compound	space group	system	functional	result
magnesium oxide (MgO)	-	thin film exposing the (001) face, thickness ≈ 8 Å	DFT-PBEsol	E_vac − E_CBM 1.58 eV
aluminum tantalate (AlTaO4)	C2/c, #15	(010) facet, 5.0-Å-thick slab	DFT-PBEsol	⟨dNN⟩ 1.837 angstrom; height difference between the highest and lowest nuclei in the film 4.229 angstrom; separation of the closest pair of atoms 1.752 angstrom
magnesium gallate (MgGa2O4)	R3m, #160	neutral O monovacancy (site 2 of 4), cell size N_atoms = 28	HSE06@PBE	computed largest spacing between adjacent energy levels near the Fermi level 2.215 eV; computed energy separation between the highest filled and lowest empty states 2.215 eV
InAlAsSb	P3m1, #156	-	DFT-HSE06	computed largest spacing between adjacent energy levels near the Fermi level 0.806 eV; computed energy separation between the highest filled and lowest empty states 0.806 eV